Computed values

[LAK on r2SCAN geometries] a-InGaZnO (In:Ga:Zn = 2:1:1), In atom (bonded to 5 O; 3.72 Å from the defect) at an O vacancy holding one H (charge +1; as H on metal; the missing O was bonded to 2 Ga and 1 Zn; nearest metals Ga at 1.8 Å, Zn at 1.9 Å, Ga at 2.6 Å, Ga at 2.7 Å and Ga at 3.7 Å) (remark: such values missed their lab check, which had only other elements; a learned potential made the glass): quadrupole coupling C_Q of ¹¹⁵In = 120 MHz
[r²SCAN] a-InGaO (In:Ga = 2:1), In atom (bonded to 6 O at 2.14 to 2.55 Å), pristine, quenched model 1 (remark: such values missed their lab check, which had only other elements; a learned potential made the glass): quadrupole coupling C_Q of ¹¹⁵In = -154 MHz, field-gradient asymmetry η = 0.79
[r²SCAN] a-InZnO (In:Zn = 1:2), In atom (bonded to 5 O; 3.23 Å from the defect) at interstitial H (charge +1; as a hydroxyl; nearest metals Zn at 2.4 Å, Zn at 2.6 Å, Zn at 2.6 Å, In at 2.7 Å and Zn at 2.8 Å) (remark: such values missed their lab check, which had only other elements; a learned potential made the glass): quadrupole coupling C_Q of ¹¹⁵In = -187 MHz, field-gradient asymmetry η = 0.05
[r²SCAN] a-InGaZnO (In:Ga:Zn = 5:1:6), In atom (bonded to 6 O; 3.83 Å from the defect) at interstitial H (charge -1; as H on metal; nearest metals Zn at 1.7 Å, Zn at 1.8 Å, Zn at 2.7 Å, Zn at 3.1 Å and Zn at 3.2 Å) (remark: such values missed their lab check, which had only other elements; a learned potential made the glass; usually not the lowest form at this charge): quadrupole coupling C_Q of ¹¹⁵In = 196 MHz, field-gradient asymmetry η = 0.68
[LAK on r2SCAN geometries] am-InGaZnO4, In atom (bonded to 4 O and 1 H; to 4 O without the defect; 2.16 Å from the defect) at an O vacancy holding one H (charge -1; as H on metal; the missing O was bonded to 2 In and 1 Ga; nearest metals In at 1.9 Å, In at 2.5 Å, Ga at 3.1 Å, Ga at 3.7 Å and Ga at 3.8 Å) (remark: such values missed their lab check, which had only other elements; a learned potential made the glass; it may ionize in a larger cell; metals trap two of the electrons, and in HSE06 such forms are almost never as stable as charge +1): quadrupole coupling C_Q of ¹¹⁵In = 304 MHz
[HSE06 on r2SCAN geometries] a-InGaZnO (In:Ga:Zn = 3:1:2), In atom (bonded to 5 O and 1 H; to 5 O without the defect; 1.81 Å from the defect) at interstitial H (charge -1; as H on metal; nearest metals Zn at 1.8 Å, In at 1.8 Å, Ga at 2.3 Å, Zn at 2.6 Å and In at 3.5 Å) (remark: such values missed their lab check, which had only other elements; a learned potential made the glass; usually not the lowest form at this charge): quadrupole coupling C_Q of ¹¹⁵In = -356 MHz
[HSE06 on r2SCAN geometries] amorphous In-Ga-Zn oxide (In:Ga:Zn = 4:2:3), In atom (bonded to 4 O; to 5 O without the defect; 2.57 Å from the defect) at an O vacancy holding two H (charge +2; as one H on metal and a hydroxyl; the missing O was bonded to 4 In; nearest metals In at 2.1 Å, In at 2.3 Å, In at 2.6 Å, In at 2.6 Å and In at 3.3 Å) (remark: such values missed their lab check, which had only other elements; a learned potential made the glass): quadrupole coupling C_Q of ¹¹⁵In = 184 MHz
[r²SCAN] a-InGaZnO (In:Ga:Zn = 4:1:1), In atom (bonded to 5 O; 3.87 Å from the defect) (the lower in coupling of 2 such) at an O vacancy (charge 0; the missing O was bonded to 1 In and 2 Ga; nearest metals Ga at 1.4 Å, In at 1.9 Å, Ga at 2.0 Å, In at 3.5 Å and In at 3.6 Å) (remark: such values missed their lab check, which had only other elements; a learned potential made the glass): quadrupole coupling C_Q of ¹¹⁵In = -158 MHz, field-gradient asymmetry η = 0.28
[HSE06 on r2SCAN geometries] amorphous In2O3, In atom (with a share of the trapped electrons; neighbours O at 2.10, 2.16, 2.25 and 2.43 Å; nearest metal In at 2.86 Å; 1.75 Å from the defect) at an O vacancy (charge 0; the missing O was bonded to 3 In; nearest metals In at 1.8 Å, In at 1.8 Å, In at 2.5 Å, In at 3.4 Å and In at 3.7 Å) (remark: such values missed their lab check, which had only other elements; a learned potential made the glass): quadrupole coupling C_Q of ¹¹⁵In = -266 MHz, field-gradient asymmetry η = 0.65
[HSE06 on r2SCAN geometries] amorphous In-Ga oxide (In:Ga = 3:1), In atom (bonded to 6 O; 3.82 Å from the defect) at an O vacancy holding one H (charge +1; as H on metal; the missing O was bonded to 2 In and 2 Ga; nearest metals Ga at 2.0 Å, In at 2.1 Å, Ga at 2.3 Å, In at 2.7 Å and Ga at 3.3 Å) (remark: such values missed their lab check, which had only other elements; a learned potential made the glass): quadrupole coupling C_Q of ¹¹⁵In = 325 MHz
[r²SCAN] a-InGaZnO (In:Ga:Zn = 1:2:1), In atom (bonded to 5 O at 2.09 to 2.39 Å), pristine, quenched model 2 (remark: such values missed their lab check, which had only other elements; a learned potential made the glass): quadrupole coupling C_Q of ¹¹⁵In = -212 MHz, field-gradient asymmetry η = 0.54
[HSE06 on r2SCAN geometries] a-InGaZnO (In:Ga:Zn = 10:1:1), In atom (bonded to 5 O at 2.10 to 2.18 Å) (the 3rd highest in coupling of 3 such), pristine, quenched model 2 (remark: such values missed their lab check, which had only other elements; a learned potential made the glass): quadrupole coupling C_Q of ¹¹⁵In = 168 MHz